According to r2SCAN+rVV10//rev-vdW-DF2, Mo(N(CH3)2)4 adsorbed on Mo(321) precovered with 3.0 N(CH3)2 per nm² (simulation cell of 1.67 nm² in the surface plane) (remark: the same calculation in rev-vdW-DF2 missed its lab check on clean surfaces; an adsorbed state may be short-lived) has an adsorption energy difference from the bare surface (positive if weaker) of 2.30 eV.

At the RPBE//rev-vdW-DF2 level, Ru(chd)(CO)3 adsorbed on Ru(10-15) precovered with 1.2 chd per nm² (1.69 nm² cell, chd: 1,3-cyclohexadiene) (remark: the same calculation in rev-vdW-DF2 missed its lab check on clean surfaces; an adsorbed state may be short-lived; it may split as it lands) shows an adsorption energy difference from the bare surface (positive if weaker) of 1.00 eV.